ωB97M(2)//PBE0-D3(BJ) run on the gas-phase reaction PH2(vinyl) → PH3 + C2H2 (remark: not checked against measurements) finished: reaction enthalpy at 298 K = 146.8 kJ/mol